Task: estimate the r2SCAN+U result for CaNiS2O8 [#12] (remark: has imaginary modes).
Answer: most imaginary phonon frequency -64 1/cm, highest lattice vibrational frequency 1276 1/cm and highest long-wavelength LO phonon frequency ωLO 1276 1/cm

Q: What does r2SCAN give for AlCuKF6 [#62] (remark: has imaginary modes)?
A: The most imaginary phonon frequency is -25 1/cm, the highest lattice vibrational frequency is 708 1/cm and the highest long-wavelength LO phonon frequency ωLO is 708 1/cm.

Task: estimate the r2SCAN result for pyrochlore Ti2Lu2O7 (remark: has imaginary modes).
Answer: most imaginary phonon frequency -18 1/cm and highest lattice vibrational frequency 831 1/cm

Q: What does r2SCAN+U give for Ti2O3 [#2] (remark: has imaginary modes)?
A: The most imaginary phonon frequency is -450 1/cm, the highest lattice vibrational frequency is 708 1/cm and the highest long-wavelength LO phonon frequency ωLO is 708 1/cm.

Task: estimate the r2SCAN+U result for FeHfS3O12 [#9] (remark: has imaginary modes).
Answer: most imaginary phonon frequency -25 1/cm and highest lattice vibrational frequency 1359 1/cm

Q: What does r2SCAN give for Cu3GeF8 [#21] (remark: has imaginary modes)?
A: The most imaginary phonon frequency is -67 1/cm.